compound, symmetry, method, interband ε2 (3 eV), interband ε2 (5 eV)
SrRh2Sn, "P6_3/mmc, #194", DFT (r2SCAN), 10, 2.9